Calculated properties

DFT-HSE06 gives AcCrOSe2 in C2/m, no. 12 a calculated direct band gap of 0.94 eV. DFT-HSE06 gives CoCrCu2O4 in P-3m1, no. 164 a calculated direct band gap of 2.61 eV. DFT-HSE06 gives C30H24CuN6O10S2 in P-1, no. 2 a calculated direct band gap of 2.14 eV. DFT-HSE06 predicts that AgAs2CuK4 in C2/m, no. 12 has a calculated direct band gap of 2.01 eV and a calculated E_g (with SOC) of 1.85 eV. DFT-HSE06 gives CeCl6CuFr2 in Fm-3m, no. 225 a calculated direct band gap of 3.93 eV. DFT-HSE06 gives C8H6O2N2S4 in P-1 a calculated direct band gap of 1.86 eV and a calculated E_g (with SOC) of 1.80 eV. GW (G₀W₀@r2SCAN) gives CdSe3Zn2 in Cc, no. 9 a calculated direct band gap of 2.30 eV, a Z_VBM of 0.78, a renormalisation factor Z at the conduction-band minimum of 0.81, a calculated E_g (with SOC) of 2.18 eV and a calculated E_g^dir (with SOC) of 2.18 eV. DFT-HSE06 gives Ba3ZrF10 in Cmcm a calculated direct band gap of 8.28 eV and a calculated E_g (with SOC) of 8.28 eV.